At the r2SCAN+rVV10 level, the band of the symmetric N-H stretch of weakly hydrogen-bonded NH2 bonded to Si (one mode per cell) at the reacting site after the step N-H* + MoO2Cl2 → N-MoO2Cl* + HCl on Si(100)-(2×1), with one NH2 and one H on each dimer, and every NH2 on the same side of the row (1.2 nm² cell) (remark: not checked against measurements; this method's intensities are noisy on Si and Ge, and weak ones by twofold or more; the product may have lower forms) shows an infrared intensity I⊥ (per cell, field perpendicular to the surface plane) of 6.8 km/mol.
According to rev-vdW-DF2, the band of the torsion of OH bonded to Si (mixed with the rock of CH3 bonded to N; the higher in wavenumber of 2 such; one mode per cell) at the reacting site after the step O-H* + SiMe3(NMe2) → O-SiMe2(NMe2)* + CH4 on amorphous SiO2 with 4.1 OH per nm² (1.5 nm² cell) (remark: not checked against measurements; one small patch, and a learned potential made the glass; the product may have lower forms) has an infrared intensity I⊥ (per cell, field perpendicular to the surface plane) of 1.4 km/mol.